{"formula": "Ba3SiTeSe4", "sg": "I4/mcm, no. 140", "xc": "DFT-r2SCAN", "net magnetization [μB/atom]": 0.0}
{"formula": "Ag2CdGeTe3Se", "sg": "Cm, no. 8", "xc": "r2SCAN+rVV10", "net magnetization [μB/atom]": 0.0}
{"formula": "RbRuF4", "sg": "Amm2, no. 38", "xc": "DFT-r2SCAN", "remark": "the magnetic order is undecided", "net magnetization [μB/atom]": 0.1}
{"formula": "Mg3W2O8(O2)", "sg": "C2/c, no. 15", "xc": "r2SCAN+U", "net magnetization [μB/atom]": 0.0}